Calculated properties

formula; space group; functional; result
CuTiF7; Imma; r²SCAN; "density 3.34 g/cm³; crystal binding energy relative to isolated atoms 4.34 eV/atom"
triclinic AsBr₅F₃Sb; P1̄; r²SCAN+D4; density 3.90 g/cm³